Calculated properties

1. Pnma NdScO3(100) on Amm2 BaTiO3(010), fit 2: r2SCAN+rVV10 with HSE06 band edges (remark: 4f levels left out) band offset VBM(NdScO₃) − VBM(BaTiO₃) -0.0422 eV, band offset CBM(NdScO₃) − CBM(BaTiO₃) 2.56 eV
2. tetragonal CaMoO₄(112)/tetragonal AgYTe₂(100) heterojunction, lattice match 2: r2SCAN+rVV10 with HSE06 band edges band offset VBM(CaMoO₄) − VBM(AgYTe₂) -3.84 eV, band offset CBM(CaMoO₄) − CBM(AgYTe₂) -0.460 eV
3. R-3m KHoS2(10-11) on Ia-3 La2O3(110): r2SCAN+rVV10 work of interfacial separation 0.861 J/m^2, smallest cross-interface atomic separation 2.17 Å, interfacial dipole energy 1.40 eV
4. cubic TiN(100)/β-TeO₃(101̄1) interface: r2SCAN+rVV10 with HSE06 band edges (remark: this method failed a lab check: a barrier's change between two metals on one substrate) electron Schottky barrier -0.290 eV, hole Schottky barrier 3.44 eV
5. orthorhombic AuSn₄(001)/palmierite-type Ba₃V₂O₈(0001) interface: r2SCAN+rVV10 with HSE06 band edges (remark: this method failed a lab check: a barrier's change between two metals on one substrate) electron Schottky barrier 1.76 eV, hole Schottky barrier 3.58 eV
6. hexagonal TaSi₂(0001) on an orthorhombic BaSiO₃(001) substrate: r2SCAN+rVV10 (remark: this method failed a lab check: work of separation) work of interfacial separation 0.851 J/m^2
7. Pm-3m CsCl(110) on P-4m2 HgCdTe2(100) [zincblende (110)]: r2SCAN+rVV10 with HSE06 band edges band offset VBM(CsCl) − VBM(HgCdTe₂) -2.61 eV, band offset CBM(CsCl) − CBM(HgCdTe₂) 3.54 eV
8. fcc Pt(100) on a Ruddlesden-Popper Ca₃Ti₂O₇(100) substrate: r2SCAN+rVV10 (remark: this method failed a lab check: work of separation) work of interfacial separation 1.55 J/m^2
9. hexagonal Ru(0001) on a tetragonal TiAl(101) substrate: r2SCAN+rVV10 work of interfacial separation 5.04 J/m^2, smallest cross-interface atomic separation 2.36 Å, CPD 0.725 eV
10. hexagonal Mg(101̄0) on an enargite-type Cu₃PSe₄(110) substrate: r2SCAN+rVV10 (remark: this method failed a lab check: work of separation) work of interfacial separation 1.34 J/m^2
11. MnNi₅ [Cmmm]: r2SCAN V/N 11.0 A^3/atom
12. film of Ca on CdSe(0001): r2SCAN with HSE06 band edges (remark: this method failed a lab check: a barrier's change between two contacts on one III–V crystal; this method failed a lab check: a barrier's change between two nitrides or other such compounds on Si or Ge) electron Schottky barrier -0.506 eV, hole Schottky barrier 1.92 eV